Simulation summary

PET-OMat-S (machine-learned potential) run on TaNbMoP3 [Cm], (010) facet, thickness t = 4.9 Å finished: surface energy γ = 2.05 J/m2
LDA run on Zn3SSe2 [P31m] finished: calculated largest gap near E_F = 1.292 eV, calculated highest occupied to lowest unoccupied eigenvalue gap = 1.292 eV
HSEsol run on Sr4RhAg, thin film exposing the (010) face, film thickness ~14 Å, plane indexed on the ordered lattice, Ba replacing the outermost Sr atoms finished: DOS near E_F (about ±0.2 eV) = 0.617 states/eV per atom
HSE06 run on LuVO4 [C2/c], Re substituting for Lu, 1 in 4 finished: substitution energy = 8.62 eV
r2SCAN+rVV10 run on wolframite-type ScNbO4 [P2/c], Ge substituting for Nb, 1 in 8 finished: total spin magnetic moment of the cell = 1 μ_B, maximum spin magnetic moment on a single atom = 0.326 μ_B
r2SCAN+rVV10 run on 1T-titanium disulfide [P-3m1], Ti-site Mo, sublattice concentration 1/9 finished: calculated highest occupied to lowest unoccupied eigenvalue gap = 0.000 eV
PBEsol run on K2PbZrTe4 [P2/m], Ti substituting for Zr, 1 in 4 finished: substitution energy = 0.99 eV
HSE03 run on Hf2STe3 [Pm], Te-site P (site 2 of 3), sublattice concentration 1/12 finished: DOS near E_F (about ±0.4 eV) = 0.178 states/eV per atom